r2SCAN+rVV10 gives the reaction H2O(g) → OH* + H* (dissociative adsorption) at the two atoms of one dimer (bare Ge and bare Ge) on 2×1-reconstructed clean Ge(001) (cell cross-section 2.56 nm² parallel to the surface) (remark: this method missed its lab check on barriers) an activation barrier (from the adsorbed state) of 0.79 eV, a transition-state energy (relative to the separated reactants) of 0.14 eV and a reverse barrier of 1.41 eV. scalar-relativistic r2SCAN predicts that an isolated pair of neutral F and Ti atoms (lowest electronic state found) has a highest occupied orbital energy (0.4 Å apart) of -3.52 eV, a highest occupied orbital energy (0.45 Å apart) of -3.54 eV, a highest occupied orbital energy (0.5 Å apart) of -3.33 eV, a highest occupied orbital energy (0.6 Å apart) of -3.27 eV, a highest occupied orbital energy (0.7 Å apart) of -3.13 eV and a highest occupied orbital energy (0.8 Å apart) of -2.92 eV. LDA gives rocksalt MgO with 3 Mg replaced by Be in a supercell of 16 formula units (most stable configuration found, fully relaxed, monoclinic Cm, pseudocubic a ≤ b ≤ c) (remark: the same calculation in r2SCAN+rVV10 missed its lab check) a soft-mode frequency along a of 386 cm-1, a soft-mode frequency along b of 418 cm-1, a soft-mode frequency along c of 418 cm-1, a soft-mode share of the ionic permittivity along a of 0.13, a soft-mode share of the ionic permittivity along b of 0.08 and a soft-mode share of the ionic permittivity along c of 0.08. RPBE//rev-vdW-DF2 predicts that the reaction Al(N(CH3)2)3Br* → Al(N(CH3)2)2Br* + N(CH3)2* on Al-terminated γ-TiAl(110) (remark: this method puts whole depositions too far uphill) has a reaction energy (each species adsorbed separately) of -0.70 eV. r2SCAN+rVV10 gives the MgO(100)-supported Ru_3 cluster (bare support) (lowest-energy structure found, unreacted with the surface) (remark: this method missed its lab check) a binding energy per atom against isolated adatoms (positive if bound) of 1.83 eV, an energy to detach one atom as an isolated adatom of 2.90 eV, an energy per atom relative to the bulk metal of 3.51 eV and a binding energy per atom against free atoms (positive if bound) of 3.16 eV. B2GP-PLYP-D3(BJ)//ωB97X-D3(BJ) gives the gas-phase ion-pair formation e⁻ + Hf(NH2)(NMe2)2 → Hf(NMe2)2⁺ + NH2⁻ + e⁻ (remark: not checked against measurements) a thermochemical threshold energy at 0 K of 9.33 eV. r2SCAN+rVV10 predicts that ZrO$_2$ (tetragonal, P42/nmc, (100) orientation) between the Ti-terminated (111) faces of two TiN electrodes shorted together (8 cation planes thick, clamped to the polar phase's lattice, pseudocubic indices, fourfold axis in the plane along the polar phase's long axis, rock-salt TiN strained to fit the film, abrupt single-domain model, planes counted from an interface, mean of both sides) (remark: not checked against measurements) has a mean cation Bader charge in cation plane 1 of 2.03 e, a mean cation Bader charge in cation plane 2 of 2.67 e, a mean cation Bader charge in cation plane 3 of 2.68 e and a mean cation Bader charge in cation plane 4 of 2.68 e. scalar-relativistic CCSD(T) gives the As–Cs pair (neutral atoms, isolated) (most stable electronic state found, E = 0 for the dissociated atoms) (remark: not checked against measurements) an interaction energy (1.3 Å apart) of 68.99 eV, an interaction energy (1.4 Å apart) of 47.38 eV, an interaction energy (1.5 Å apart) of 32.39 eV, an interaction energy (1.6 Å apart) of 22.02 eV, an interaction energy (1.8 Å apart) of 10.01 eV and an interaction energy (2 Å apart) of 4.430 eV. r²SCAN predicts that Co on Hf's site in monoclinic HfO2 (P21/c) has a local moment on the Co atom (charge -2, in its PAW sphere) of 2.69 μB and a local moment on the Co atom (charge -3, in its PAW sphere) of 2.00 μB. r2SCAN-D4//PBE0-D3(BJ) predicts that the gas-phase reaction MoO2Br2 → MoOBr2 + O (remark: not checked against measurements) has a reaction enthalpy at 298 K of 622.3 kJ/mol. HSE gives wurtzite Al$_{0.75}$Sc$_{0.25}$N co-doped with Ca (2.08% of cation sites) and Si (2.08% of cation sites) (relaxed lattice parameters and positions (zero stress), one Al$_{34}$Sc$_{12}$SiCaN$_{48}$ SQS, no configurational averaging) (remark: this method missed its lab check) a computed band gap (counting any defect levels) of 4.74 eV. r²SCAN predicts that an O atom (bonded to 2 In and 1 Ga; 3.85 Å from the defect) at interstitial H (charge +1; as a hydroxyl; nearest metals In at 2.4 Å, In at 2.8 Å, In at 2.8 Å, In at 2.9 Å and Ga at 3.0 Å) in amorphous multicomponent oxide with In, Ga and Zn cations in a mole ratio of 4:1:1 (remark: not checked against measurements; a learned potential made the glass; without the cell's charged background, about 0.2 eV higher per unit of positive charge; with the core hole its sign may differ) has an initial-state O 1s binding-energy shift (relative to its element's mean in the defect-free film) of -0.14 eV and an initial-state O 1s binding-energy shift (relative to the same atom without the defect) of 0.19 eV. r2SCAN+rVV10 predicts that the band of the O-H stretch of hydrogen-bonded OH bonded to Si (one mode per cell) at the reacting site before the step O-H* + O-HfCl3* → (O)2HfCl2* + HCl (earlier: HfCl4 binds at O-H and loses Cl as HCl) on SiO$_2$ (amorphous, surface OH: 4.1 nm⁻²) (cell covering 1.5 square nanometres) (remark: one small patch, and a learned potential made the glass) has a mean length of the stretching bonds of 0.975 Å, a Cartesian force constant between the bond's two atoms (along the bond) of 43.5 eV/Å² and a hydrogen-bond length from H to O of 1.84 Å. HSE06 on r2SCAN geometries predicts that a Zn atom (bonded to 5 O at 1.93 to 2.41 Å) in amorphous In-Ga-Zn oxide (In:Ga:Zn = 5:1:6) (defect-free, quenched sample 4) (remark: such values missed their lab check; a learned potential made the glass) has a quadrupole coupling C_Q of ⁶⁷Zn of -19.0 MHz. HSE predicts that W_In with added H near the a-Al$_2$O$_3$/a-In$_3$GaZn$_2$O$_8$ interface (6.5 Å deep in a-In$_3$GaZn$_2$O$_8$, measured from interface 1) (remark: one site in one model; the glass itself may hold the carrier; this method missed its lab check) has a transition level above valence band of amorphous In3GaZn2O8 (+4/+3) of 1.95 eV. B3LYP-D4/C-PCM with no outer waters predicts that [Ag(OH)(H2O)] (solvent: water) (singlet with a linear ligand arrangement) has a O-H bond length of the most positive H of 0.972 Å, a zero-point energy of 93.8 kJ/mol and a coordination number of Ag of 2. scalar-relativistic Hartree-Fock predicts that the Si–Kr pair (neutral atoms, isolated) (most stable electronic state found, E = 0 for the dissociated atoms) (remark: not checked against measurements) has an interaction energy (1.1 Å apart) of 75.85 eV, an interaction energy (1.2 Å apart) of 52.51 eV, an interaction energy (1.3 Å apart) of 36.11 eV, an interaction energy (1.4 Å apart) of 24.79 eV, an interaction energy (1.5 Å apart) of 17.06 eV and an interaction energy (1.6 Å apart) of 11.80 eV. r2SCAN+rVV10 predicts that polar orthorhombic (Pca21) ZrO2 with Ca on 3.12% of the cation sites and compensating vacancies on 1.56% of the O sites (clamped to the polar phase's (001) plane at -3% biaxial strain, in its own lowest orientation, one quasi-random Zr31CaO63 cell) (remark: not checked against measurements) has a shortest edge of the pseudocubic cell of 4.913 Å, a middle edge of the pseudocubic cell of 5.115 Å and a longest edge of the pseudocubic cell of 5.334 Å. r²SCAN gives the Al-Hf pair (Al$_{\mathrm{Ga}}$–Hf$_{\mathrm{In}}$) in monoclinic indium gallium zinc oxide (InGaZnO$_4$) (P2/m, monoclinic) (Ga and Zn ordered in rows, charge +1, on the In site with 6 O at 2.17 to 2.23 Å, atom: Al with 5 O at 1.81 to 2.00 Å, part of the defect) a Bader charge of Al (ground state) of 2.50 e. r2SCAN+rVV10 with HSE06 band edges predicts that Si incorporated on the S sublattice in wurtzite cadmium monosulfide (remark: a charge may not be stable) has a transition level above valence band (+2/+1) of 1.00 eV, a transition level below conduction band (+2/+1) of 1.23 eV, a transition level above valence band (+1/0) of 1.01 eV and a transition level below conduction band (+1/0) of 1.22 eV. r2SCAN+rVV10 gives HfCl$_4$ adsorbate on a hydroxylated monoclinic ZrO$_2$(001) surface with a bridging OH coverage of 7.5 per nm² (molecular adsorption, coverage 0.93 nm⁻²) a deformation energy of the surface of 1.41 eV, a deformation energy of the adsorbate of 1.72 eV, an interaction energy of the deformed adsorbate and surface of -5.89 eV, a nonlocal dispersion term of the adsorption energy of -0.61 eV, a zero-point energy change on adsorption of 0.03 eV and a highest harmonic wavenumber of the adsorbate of 354 cm-1. CCSD(T)//PBE0-D3(BJ) predicts that the gas-phase reaction SiF4 + H2O → SiF3(OH) + HF has a reaction enthalpy at 298 K of 31.3 kJ/mol. ωB97M-V//r2SCAN+rVV10 predicts that the reaction Al* + 3 F* + Zn(C2H5)2(g) → Al vacancy + AlF2(C2H5)(g) + ZnF(C2H5)(g) at a top Al atom (originally bonded to 2 O and 2 F) on amorphous Al$_2$O$_3$ film surface carrying 7.2 fluorine atoms per nm² (simulation cell with a 1.11 nm² cross-section parallel to the surface) (remark: r2SCAN+rVV10 missed its lab check on which materials etch; one patch of a glass that a learned potential made; the surface is metastable, as it has a lower form) has an overall reaction energy per atom removed of 3.69 eV. r²SCAN predicts that regular Hf–O bond near the interface between amorphous In$_3$GaZn$_2$O$_8$ and amorphous HfO$_2$ on top of it (1.7 Å into the amorphous HfO2 from interface 2, total charge 0, reaction: Hf-O + H2 → Hf-H + H-O) (remark: one path at one site in one model; not checked against measurements) has an energy of the initial state relative to the neutral site alone and H2 in the gas of 0.85 eV, an energy of the transition state relative to the neutral site alone and H2 in the gas of 1.99 eV and an energy of the final state relative to the neutral site alone and H2 in the gas of 1.50 eV.